Relaxed structures from a DFT study of Ga on As's site next to Se on As's site in GaAs (F-43m)

They can include metastable forms, forms that only their symmetry keeps from distorting, and reference structures, such as a clean host or a free molecule. Many lattices were held, and may come from another functional. Learned potentials proposed many of the starting structures, and made any amorphous part.

A supercell with the defect (106 As, 109 Ga and 1 Se atoms, charge -1), relaxed in r2SCAN:
216
Lattice="0 0 -17.0037 17.0042 0 0 0 -17.0043 0" pbc="T T T"
Ga 5.679 -16.993 -16.991
Ga 14.158 -8.514 -16.991
Ga 0.029 -5.625 -16.951
Ga 2.791 -2.866 -16.95
As 1.416 -15.599 -15.587
As 7.098 -15.576 -15.586
As 12.745 -15.58 -15.587
As 4.249 -12.761 -15.587
As 9.918 -12.753 -15.587
As 15.59 -12.753 -15.586
As 1.413 -9.91 -15.574
As 7.099 -9.934 -15.601
As 12.741 -9.933 -15.586
Se 4.276 -7.11 -15.589
As 9.926 -7.084 -15.587
As 15.565 -7.098 -15.608
As 12.764 -4.251 -15.587
Ga 1.396 -4.232 -15.642
As 7.076 -4.248 -15.574
As 4.263 -1.397 -15.608
As 9.918 -1.42 -15.586
As 15.588 -1.419 -15.562
Ga 0.002 -14.181 -14.173
Ga 5.669 -14.177 -14.166
Ga 11.334 -14.169 -14.17
Ga 2.833 -11.344 -14.176
Ga 8.51 -11.345 -14.165
Ga 14.171 -11.338 -14.168
Ga 11.341 -8.504 -14.166
Ga 16.987 -8.47 -14.164
Ga 8.509 -5.668 -14.175
Ga 14.191 -5.669 -14.165
Ga 2.696 -5.53 -14.17
Ga 0.063 -2.899 -14.209
Ga 5.636 -2.818 -14.164
Ga 11.346 -2.837 -14.173
Ga 2.833 -0.023 -14.165
Ga 8.503 -0.001 -14.168
Ga 14.169 0 -14.186
Ga 5.725 -8.56 -14.135
As 4.249 -15.589 -12.754
As 9.92 -15.588 -12.752
As 15.586 -15.591 -12.752
As 1.415 -12.754 -12.754
As 7.085 -12.754 -12.752
As 12.753 -12.755 -12.752
As 4.239 -9.918 -12.751
As 9.919 -9.92 -12.752
As 15.588 -9.919 -12.754
As 7.083 -7.074 -12.75
As 12.754 -7.084 -12.754
As 9.919 -4.25 -12.754
As 7.085 -1.418 -12.754
As 12.755 -1.416 -12.752
As 1.432 -7.099 -12.736
As 4.266 -4.266 -12.735
As 15.575 -4.231 -12.742
As 1.396 -1.406 -12.742
Ga 16.993 -5.665 -11.351
Ga 2.83 -2.824 -11.351
Ga 0.013 -16.998 -11.328
Ga 2.836 -14.173 -11.337
Ga 8.503 -14.173 -11.335
Ga 14.174 -14.175 -11.34
Ga 5.671 -11.336 -11.337
Ga 11.339 -11.339 -11.335
Ga 17.001 -11.337 -11.337
Ga 2.817 -8.503 -11.315
Ga 8.501 -8.506 -11.337
Ga 14.171 -8.501 -11.336
Ga 5.669 -5.652 -11.314
Ga 11.337 -5.671 -11.336
Ga 8.502 -2.831 -11.336
Ga 14.162 -2.848 -11.327
Ga 5.666 -0.001 -11.336
Ga 11.34 -0.004 -11.339
As 1.418 -15.576 -9.909
As 7.085 -15.587 -9.92
As 12.754 -15.588 -9.92
As 4.251 -12.751 -9.921
As 9.919 -12.754 -9.919
As 15.586 -12.755 -9.919
As 1.414 -9.931 -9.908
As 7.084 -9.919 -9.919
As 12.753 -9.92 -9.92
As 4.251 -7.086 -9.915
As 9.916 -7.086 -9.921
As 15.587 -7.085 -9.918
As 12.741 -4.252 -9.908
As 1.415 -4.25 -9.926
As 7.096 -4.249 -9.908
As 4.25 -1.417 -9.918
As 9.92 -1.416 -9.919
As 15.585 -1.416 -9.921
Ga -0.001 -14.168 -8.498
Ga 5.668 -14.171 -8.504
Ga 11.338 -14.173 -8.503
Ga 2.832 -11.341 -8.498
Ga 8.503 -11.338 -8.503
Ga 14.17 -11.338 -8.503
Ga 5.666 -8.501 -8.5
Ga 11.336 -8.504 -8.504
Ga 17 -8.502 -8.501
Ga 2.828 -5.663 -8.506
Ga 8.507 -5.667 -8.498
Ga 14.169 -5.67 -8.501
Ga 0 -2.835 -8.507
Ga 5.667 -2.831 -8.501
Ga 11.333 -2.834 -8.498
Ga 2.835 0 -8.501
Ga 8.503 0 -8.503
Ga 14.173 -0.003 -8.504
As 4.252 -15.586 -7.085
As 9.92 -15.588 -7.085
As 15.586 -15.588 -7.085
As 1.417 -12.754 -7.087
As 7.085 -12.754 -7.086
As 12.753 -12.755 -7.085
As 4.252 -9.922 -7.087
As 9.919 -9.921 -7.086
As 15.585 -9.921 -7.085
As 1.415 -7.084 -7.086
As 7.087 -7.087 -7.087
As 12.751 -7.088 -7.085
As 9.919 -4.251 -7.087
As 15.587 -4.251 -7.085
As 4.249 -4.25 -7.086
As 1.416 -1.417 -7.085
As 7.086 -1.415 -7.085
As 12.753 -1.416 -7.085
Ga 2.831 -14.167 -5.673
Ga 8.502 -14.173 -5.668
Ga 14.171 -14.174 -5.667
Ga 5.667 -11.338 -5.669
Ga 11.338 -11.337 -5.668
Ga 17.002 -11.345 -5.674
Ga 2.833 -8.504 -5.673
Ga 8.503 -8.502 -5.669
Ga 14.173 -8.502 -5.666
Ga 0 -5.667 -5.662
Ga 5.67 -5.668 -5.674
Ga 11.332 -5.666 -5.674
Ga 2.832 -2.836 -5.662
Ga 8.51 -2.832 -5.675
Ga 14.171 -2.832 -5.666
Ga 5.667 -0.003 -5.666
Ga 11.339 -0.001 -5.667
Ga 17.002 -0.002 -5.666
As 1.416 -15.577 -4.263
As 7.085 -15.588 -4.251
As 12.755 -15.589 -4.25
As 4.253 -12.755 -4.252
As 9.92 -12.755 -4.251
As 15.586 -12.755 -4.251
As 1.417 -9.932 -4.266
As 7.087 -9.922 -4.254
As 12.753 -9.92 -4.251
As 4.249 -7.084 -4.259
As 9.92 -7.088 -4.252
As 7.097 -4.252 -4.266
As 12.741 -4.251 -4.263
As 9.92 -1.416 -4.252
As 15.585 -7.087 -4.25
As 1.415 -4.25 -4.245
As 4.252 -1.416 -4.25
As 15.59 -1.42 -4.248
Ga 5.665 -8.5 -2.85
Ga 2.819 -16.997 -2.843
Ga 5.664 -14.176 -2.832
Ga 11.339 -14.174 -2.834
Ga 17.001 -14.175 -2.833
Ga 2.828 -11.344 -2.84
Ga 8.503 -11.338 -2.835
Ga 14.173 -11.338 -2.833
Ga 0.01 -8.518 -2.848
Ga 11.341 -8.5 -2.832
Ga 2.837 -5.672 -2.828
Ga 8.509 -5.663 -2.841
Ga 14.161 -5.653 -2.844
Ga -0.002 -2.834 -2.807
Ga 5.684 -2.845 -2.849
Ga 11.34 -2.831 -2.833
Ga 8.503 -0.003 -2.833
Ga 14.173 -0.004 -2.831
As 4.252 -15.59 -1.42
As 9.92 -15.588 -1.418
As 15.591 -15.592 -1.413
As 1.417 -12.755 -1.416
As 7.087 -12.756 -1.42
As 12.754 -12.755 -1.418
As 4.262 -9.926 -1.423
As 9.922 -9.923 -1.42
As 15.584 -9.918 -1.419
As 1.387 -7.081 -1.438
As 7.091 -7.097 -1.423
As 12.755 -7.087 -1.42
As 9.921 -4.251 -1.416
As 15.574 -4.275 -1.43
As 4.247 -4.223 -1.438
As 1.44 -1.406 -1.43
As 7.083 -1.415 -1.419
As 12.757 -1.421 -1.413
Ga 2.775 -8.54 -0.07
Ga 5.706 -5.61 -0.07
Ga 2.829 -14.185 0
Ga 8.509 -14.169 0.001
Ga 14.173 -14.174 -0.002
Ga 5.666 -11.353 -0.001
Ga -0.001 -11.332 -0.004
Ga 11.334 -11.344 0.001
Ga 8.518 -8.501 -0.001
Ga 11.35 -5.664 0
Ga 8.498 -2.833 -0.004
Ga 14.199 -2.834 0
Ga -0.001 -0.031 0.001
Ga 11.339 -0.003 -0.002
